We ran RPBE ΔSCF on r2SCAN+rVV10 geometries on a surface Co atom (bonded to 9 Co, and to Cl of the adsorbate; 0.1 Å above the adsorbate-free surface's top heavy atom; one of 5 alike) beside the adsorbed product of the step TiCl4 → TiCl3* + Cl* on adsorbate-free Co (0001) facet (at a coverage of 1.19/nm²) (remark: its lab check passed, but had no case like this; its calibration, in a metal, may not carry over; the product may have lower forms; about the mean of a spin-split line) and found that its core-level Co 2p3/2 binding energy (from the Fermi level, calibrated to one measured line) is 778.09 eV.